Simulation summary

crystal	symmetry	method	result
Ti2IrSi2	P4/mbm	SevenNet-0 (machine-learned potential)	C44 53.84 GPa; Poisson's ratio from the Hill-averaged bulk and shear moduli 0.368; longitudinal acoustic velocity (polycrystalline average) 5.307 km/s; S-wave velocity of the polycrystalline material 2.423 km/s; Debye temperature Θ_D from the average sound velocity 331.4 K
ordered Ba₃Mo₀.₅W₀.₅O₆	No. 148	r²SCAN	C44 17.16 GPa; mixing energy relative to Ba₃MoO₆ and Ba₃WO₆ in the R3̄ structure 0.934 meV/atom; Poisson's ratio from the Hill-averaged bulk and shear moduli 0.382; longitudinal acoustic velocity (polycrystalline average) 4.483 km/s; S-wave velocity of the polycrystalline material 1.960 km/s; Debye temperature Θ_D from the average sound velocity 249.4 K
Co₂Ni₃Pt	No. 166	EAM (force field)	C44 63.09 GPa; Poisson's ratio from the Hill-averaged bulk and shear moduli 0.346; longitudinal acoustic velocity (polycrystalline average) 4.942 km/s; S-wave velocity of the polycrystalline material 2.401 km/s; Debye temperature Θ_D from the average sound velocity 357.7 K
YGaSe2	R-3m	PBEsol	C44 38.61 GPa; Poisson's ratio from the Hill-averaged bulk and shear moduli 0.222; longitudinal acoustic velocity (polycrystalline average) 3.973 km/s; S-wave velocity of the polycrystalline material 2.375 km/s; Debye temperature Θ_D from the average sound velocity 267.7 K
CsGaBiH	P3m1	PBEsol	C44 13.00 GPa; Poisson's ratio from the Hill-averaged bulk and shear moduli 0.265; longitudinal acoustic velocity (polycrystalline average) 2.616 km/s; S-wave velocity of the polycrystalline material 1.480 km/s; Debye temperature Θ_D from the average sound velocity 159.5 K
AuInSn	No. 216	LDA	C44 16.68 GPa; Poisson's ratio from the Hill-averaged bulk and shear moduli 0.403; longitudinal acoustic velocity (polycrystalline average) 3.275 km/s; S-wave velocity of the polycrystalline material 1.322 km/s; Debye temperature Θ_D from the average sound velocity 155.5 K
GaGeSe	No. 166	rVV10	C44 11.40 GPa; Poisson's ratio from the Hill-averaged bulk and shear moduli 0.264
CoF₆MgNa₂	No. 146	HSE06	C44 38.72 GPa; largest local magnetic moment (spin contribution) 2.736 μ_B; Poisson's ratio from the Hill-averaged bulk and shear moduli 0.297; longitudinal acoustic velocity (polycrystalline average) 6.014 km/s; S-wave velocity of the polycrystalline material 3.232 km/s; Debye temperature Θ_D from the average sound velocity 470.4 K